Simulation summary

Crystal & Case & Method & Remark & Energy of molecular adsorption, with negative values meaning bound [eV] \\
\hline
amorphous SiO2 surface bearing 4.1 OH groups per nm² & RuO4 adsorbed on a full inhibitor layer of benzotriazole (bound by benzotriazole + OH* → C6H4N3* + H2O; 2.1 per nm²), less one molecule per cell,, 1.45 nm² cell & HSE06-D3(BJ)//r2SCAN+rVV10 & not checked against measurements; one patch of a glass that a learned potential made; the reference layer relaxed to a lower form; the slab has a lower form & -0.54 \\